Simulation summary

According to ωB97M-V//ωB97X-D3(BJ), gaseous TaClBr4 (name: tetrabromochlorotantalum) has a Ta 5d share of the extra electron's orbital in the relaxed anion of 68 %, a Br 4p share of the extra electron's orbital in the relaxed anion of 26 %, a share of the extra electron's orbital in the relaxed anion that lies outside the free atoms' occupied shells of 6 % and a root-mean-square radius of the extra electron's orbital in the relaxed anion of 1.8 Å.
At the transition-state theory on ωB97M-V//r²SCAN+rVV10 level, the reaction [C4H7O2]* + HfCl4 → Cl* + [C4H7O2]HfCl3 at a full inhibitor layer of butanoic acid (bound by nPrCOOH + OH* → C4H7O2* + H2O; 3.4 per nm²) on a-SiO2 with a surface OH coverage of 4.1 per nm² (1.45 nm² slab cell, gas phase at 10 Pa) (remark: not checked against measurements; an unconfirmed saddle; one patch of a glass that a learned potential made; the separated products may be too high; the slab has a lower form; with estimated vibrations) shows a log10 of the net rate per site in s⁻¹, ignoring competing reactions (150 °C) of -5.3, a log10 of the net rate per site in s⁻¹, ignoring competing reactions (250 °C) of -2.0 and a log10 of the net rate per site in s⁻¹, ignoring competing reactions (350 °C) of 0.6.
At the ωB97M-V//ωB97X-D3(BJ) level, F atom elimination from (CF3)2CO upon gas-phase electron capture to leave the CF3C(O)CF2⁻ anion (parent molecule: hexafluoroacetone) (remark: not checked against measurements) shows a thermochemical threshold energy at 0 K of 2.37 eV.
At the HSE06 level, LuCd3 (Cmcm, No. 63) (crystal structure from r2SCAN, cell edges c, a, b in order of increasing length) shows a product ρλ of resistivity and mean free path (constant mean free path, along a) of 22.5 ×10⁻¹⁶ Ω m², a product ρλ of resistivity and mean free path (constant mean free path, along b) of 17.0 ×10⁻¹⁶ Ω m², a product ρλ of resistivity and mean free path (constant mean free path, along c) of 11.3 ×10⁻¹⁶ Ω m² and a product ρλ of resistivity and mean free path (constant mean free path, from the conductivity's mean over directions) of 15.6 ×10⁻¹⁶ Ω m².
At the PW6B95-D3(BJ)//ωB97X-D3(BJ) level, the abstraction RhCl(PF3)2(g) + SiH3(g) → Rh(PF3)2(g) + SiH3Cl(g) (remark: the same calculation in ωB97M-V missed its lab check on activation energies; the saddle lies below the separated products; part of the path wasn't followed, so the barrier may be higher) shows a transition-state enthalpy at 298 K (relative to the separated reactants, doublet path) of -157.0 kJ/mol.
According to HSE06, interstitial Ge in β-silicon nitride (P63/m, No. 176) (at the lowest point of the migration energy curve) (remark: not checked against measurements) has a relaxation volume (charge 0) of 4.7 Å³.
According to r²SCAN with semicore states, a Zn atom (bonded to 4 O at 1.99 to 2.05 Å) in a-In-Zn-O (cation ratio In:Zn = 1:1) (undefected host, quenched structure no. 3) (remark: such values missed their lab check; a learned potential made the glass; the sign means little, as η is near 1) has a quadrupole coupling C_Q of ⁶⁷Zn of 22.4 MHz.
At the HSE06 level, B on C's site next to a vacancy of C in 3C-SiC (F-43m) (in its lowest form at each charge) (remark: not checked against measurements) shows a relaxation volume (charge -1, Fermi level at the valence band top) of 2.5 Å³, a relaxation volume (charge -1, Fermi level at the conduction band bottom) of 2.9 Å³, a slope of the formation energy with tensile biaxial strain in the (001) plane (charge -1, Fermi level at the valence band top, minimum over orientations) of -190 meV/%, a slope of the formation energy with tensile biaxial strain in the (001) plane (charge -1, Fermi level at the valence band top, maximum over orientations) of 237 meV/%, a slope of the formation energy with tensile strain under uniaxial stress along [110] (charge -1, Fermi level at the valence band top, minimum over orientations) of -110 meV/% and a slope of the formation energy with tensile strain under uniaxial stress along [110] (charge -1, Fermi level at the valence band top, maximum over orientations) of 136 meV/%.
According to RPBE//r²SCAN+rVV10, the ligand transfer O* + CF4 → O-CF3* + F*, which hands F to a top Al atom (originally bonded to 3 O) on unmodified α-Al2O3(0001) surface (1.37 nm^2 surface supercell) (remark: not checked against measurements; other bonds change too) has a reverse barrier of 3.86 eV.
According to HSE06 on r²SCAN geometries, an O atom (bonded to 1 In, 1 Ga and 2 Zn; 2.79 Å from the defect) at an O vacancy holding one H (charge +1; as H on metal; the missing O was bonded to 1 In, 1 Ga and 1 Zn; nearest metals Ga at 1.8 Å, Zn at 1.9 Å, In at 2.2 Å, In at 3.5 Å and Ga at 3.5 Å) in amorphous In-Ga-Zn-O (In:Ga:Zn = 2:1:2) (remark: such values missed their lab check; a learned potential made the glass) has a quadrupole coupling C_Q of ¹⁷O of 3.45 MHz.
At the r²SCAN with spin–orbit coupling level, C14 MoBe2 (P63/mmc) (r2SCAN structure) shows a product ρλ of resistivity and mean free path (constant mean free path, along a) of 19.2 ×10⁻¹⁶ Ω m², a product ρλ of resistivity and mean free path (constant mean free path, along c) of 11.8 ×10⁻¹⁶ Ω m² and a product ρλ of resistivity and mean free path (constant mean free path, from the conductivity's mean over directions) of 15.9 ×10⁻¹⁶ Ω m².
At the ωB97M-V//ωB97X-D3(BJ) level, the vapor-phase conversion of In(CH3)3 and Si2H6 into InH(CH3)2 and CH3SiH2SiH3 by exchange of ligands (remark: not checked against measurements) shows an activation enthalpy at 298 K (from separated reactants, singlet path) of 117.5 kJ/mol.
At the transition-state theory on r²SCAN+rVV10 level, the reaction Si-N + HCl → Si-Cl + H-N of one molecule with one Si-N bond in amorphous Si36N22C28H54 (SiCN:H, [H] = 39 at.%) (at one 1.79 Å bond picked for a low product and as typical, with the attacked Si bonded to 4 N, and the leaving N to 3 Si at angles of 112° and 127° to the bond) (remark: not checked against measurements; the glass is a bond-switching model; the highest of 3 saddles; a higher saddle may lie on the way; no tunnelling or back reaction) shows a log10 of the prefactor in s⁻¹ (including the zero-point term, 900 °C) of 11.2.
According to B2GP-PLYP-D3(BJ)//ωB97X-D3(BJ), gaseous MnBr(CO)5 (name: bromopentacarbonylmanganese) (remark: not checked against measurements; the double hybrid and the other functionals disagree; a ground state's spin is unsure) has an adiabatic ionization energy of 9.56 eV.
At the HSE06 level, interstitial hydrogen near the interface between amorphous Al2O3 and the underlying amorphous InGaZn4O7 (distance to interface 2 = 1.5 Å, in a-Al2O3, CN(O) = 1 at q = +1, CN(Al) = 2 at q = -1) (remark: one site in one model; one charge is only metastable; its depth differs with its charge; this method missed its lab check) shows a transition level above valence band of amorphous InGaZn4O7 (+1/0) of 5.34 eV, a transition level below conduction band of amorphous InGaZn4O7 (+1/0) of -2.87 eV, a transition level above valence band of amorphous Al2O3 (+1/0) of 5.36 eV, a transition level below conduction band of amorphous Al2O3 (+1/0) of 0.08 eV, a transition level above valence band of amorphous InGaZn4O7 (+1/-1) of 3.42 eV and a transition level below conduction band of amorphous InGaZn4O7 (+1/-1) of -0.95 eV.
According to PBE0-D3(BJ)//ωB97X-D3(BJ), gaseous RuH(PF3)4 (name: hydridotetrakis(trifluorophosphine)ruthenium) (remark: not checked against measurements) has a vertical ionization energy of 8.12 eV, an adiabatic ionization energy of 7.30 eV, a vertical electron affinity of 2.36 eV, an adiabatic electron affinity of 3.37 eV and an anion vertical detachment energy of 4.57 eV.
At the ωB97M-V/C-PCM//B3LYP-D4 level, the aqueous cleavage of the Si-O bond of Si(CH3)(OCH3)(CH2OC(O)(C(CH3)(=CH2)))-OCH3 by acid hydrolysis with H3O⁺ (3 further explicit waters, etchant at 1 mol/L, associative path) (remark: this method missed its lab check; probably too high, as the hydronium must stay beside the bond) shows a Gibbs energy of the reactant complex relative to the separated reactants (25 °C) of 27.1 kJ/mol, a Gibbs energy of the first transition state relative to the separated reactants (Si-O forms and H transfer, 25 °C) of 65.7 kJ/mol, a Gibbs energy of the intermediate relative to the separated reactants (adduct, 25 °C) of 66.3 kJ/mol, a Gibbs energy of the second transition state relative to the separated reactants (Si-O breaks and H transfer, 25 °C) of 71.6 kJ/mol and a Gibbs energy of the product complex relative to the separated reactants (25 °C) of 29.0 kJ/mol.
At the r²SCAN+rVV10 level, monoclinic (P21/c) HfO2 with Er on 12.5% of the cation sites and compensating vacancies on 3.12% of the O sites (stress-free, one quasi-random Hf28Er4O62 cell) shows a mean Born effective charge of Er of 3.87 e, a mean Born effective charge of Hf of 5.07 e and a mean Born effective charge of O of -2.54 e.
At the r²SCAN level, an O atom (bonded to 4 In; 3.19 Å from the defect) at interstitial H (charge -1; as H on metal; nearest metals In at 1.9 Å, In at 2.0 Å, In at 2.8 Å, In at 2.8 Å and In at 3.1 Å) in In2O3 with an amorphous structure (remark: such values missed their lab check; a learned potential made the glass; usually not the lowest form at this charge; includes a lasting rearrangement of the glass; the sign means little, as η is near 1) shows a quadrupole coupling C_Q of ¹⁷O of -2.46 MHz and a field-gradient asymmetry η of 0.99.
According to LDA, tetragonal (P42/nmc) Hf0.5Zr0.5O2 with La on 6.25% of the cation sites and Ta on 6.25% of the cation sites (clamped to the polar phase's (001) plane at 0% biaxial strain, in its own lowest orientation, one quasi-random Hf14Zr14La2Ta2O64 cell) (remark: not checked against measurements) has a mean optical permittivity of 5.38.
According to r²SCAN ΔSCF, a substitutional S impurity at the O site in monoclinic hafnia (P21/c, No. 14) (charge 0, on the O site with 3 Hf at 2.04 to 2.14 Å, atom: O with 4 Hf at 2.08 to 2.26 Å, 4.3 Å from the defect) (remark: such values missed their lab check) has a core-level O 1s binding-energy shift (relative to the same site in the perfect crystal) of 0.29 eV, a core-level O 1s binding-energy shift (relative to the mean over O's sites in the perfect crystal) of 0.54 eV, an initial-state part of the O 1s shift (relative to the same site in the perfect crystal) of 0.26 eV and a final-state (screening) part of the O 1s shift (relative to the same site in the perfect crystal) of 0.03 eV.
According to PBE0-D3(BJ)//ωB97X-D3(BJ), the gas-phase ion-pair formation e⁻ + SnMe3(Me-amd) → SnMe2(Me-amd)⁺ + CH3⁻ + e⁻ (Me-amd: N,N'-dimethylacetamidinato) (remark: not checked against measurements) has a thermochemical threshold energy at 0 K of 7.62 eV.
At the transition-state theory on optB88-vdW//r²SCAN+rVV10 level, the reaction BuSH → C4H9S* + H* (by C-H scission; BuSH = butanethiol) on bare C54-TiSi2(001) slab (1.57 nm² slab cell, gas phase at 10 Pa) (remark: r2SCAN+rVV10 missed its lab check on sticking probabilities; assumes that the H is carried off; other bonds change too; the slab has a lower form; with estimated vibrations) shows a log10 of the net rate per site in s⁻¹, ignoring competing reactions (150 °C) of 1.3, a log10 of the net rate per site in s⁻¹, ignoring competing reactions (250 °C) of 2.8, a log10 of the net rate per site in s⁻¹, ignoring competing reactions (350 °C) of 2.3 and a log10 of the net rate per site in s⁻¹, ignoring competing reactions (450 °C) of 1.9.
According to DLPNO-CCSD(T)/CBS//B3LYP-D4 plus ωB97M-V/SMD solvation, aqueous-phase Si–N bond cleavage by H2O in the silicon nitride model cluster Si(NH2)2(OH)-N(SiH3)2 (microsolvated by 3 additional waters, in pure water, associative channel) (remark: this method missed its lab check) has a Gibbs energy of the reactant complex relative to the separated reactants (25 °C) of 16.2 kJ/mol, a Gibbs energy of the first transition state relative to the separated reactants (Si-O forms and 2 H transfers, 25 °C) of 71.2 kJ/mol, a Gibbs energy of the intermediate relative to the separated reactants (adduct, 25 °C) of 10.7 kJ/mol, a Gibbs energy of the second transition state relative to the separated reactants (Si-N breaks and 2 H transfers, 25 °C) of 67.4 kJ/mol and a Gibbs energy of the product complex relative to the separated reactants (25 °C) of -36.0 kJ/mol.